With B3LYP-D4/C-PCM, we obtain for the second transition state in the aqueous cleavage of the Ge-Ge bond of Ge(GeH3)(OH)2-GeH3 (a cluster model of germanium) by HF (2 further explicit waters, etchant at 1 mol/L, direct path with no adduct; at this point: H transfer) a d(Ge–Ge) for the bond to the leaving group of 4.186 Å and an imaginary frequency magnitude of 306 cm-1.
Calculations on the second intermediate in the aqueous cleavage of the Ge-Ge bond of GeH(GeH3)(OH)-GeH3 (a cluster model of germanium) by F⁻ with NH4⁺ (3 further explicit waters, etchant at 1 mol/L, its parts already together, direct path with no adduct; at this point: with the bond broken and a new group on the center) with B3LYP-D4/C-PCM yield a d(Ge–Ge) for the bond to the leaving group of 4.520 Å, an internuclear separation R(Ge–F) of the new bond of 1.865 Å and an angle between the newly bound group and the leaving group at the reaction center of 133 deg.
With B3LYP-D4/C-PCM, we obtain for the first intermediate in the aqueous cleavage of the Ge-Ge bond of GeH(OH)2-GeH3 (a cluster model of germanium) by HF with H3O⁺ (3 further explicit waters, etchant at 1 mol/L, its parts already together, associative path; at this point: adduct) a d(Ge–Ge) for the bond to the leaving group of 2.432 Å, an internuclear separation R(Ge–F) of the new bond of 2.151 Å and an angle between the newly bound group and the leaving group at the reaction center of 83 deg.